Calculated properties

1. CaBaGeS4 in P2_1/m, -2% uniaxial strain along [100]: r²SCAN electron effective mass 0.87 m_0
2. rhombohedral potassium niobium oxide in R3m: HSE06 calculated E_gap 3.90 eV
3. La4SeS3O4 in Cm: r²SCAN (remark: doubtful) reciprocal of the direction-averaged inverse hole effective mass 0.843 m_0
4. Cr2Zr2CN3 in Imm2, spins ferromagnetic: r²SCAN net magnetic moment μ 0.32 μB/atom